## Ca12Y18ZnGe18 [R-3m]
DFT (r2SCAN) results
shear modulus: 45 GPa
Young's modulus: 108 GPa

## Ti29N31 [P-1]
DFT (r2SCAN) results
shear modulus: 196 GPa
Young's modulus: 478 GPa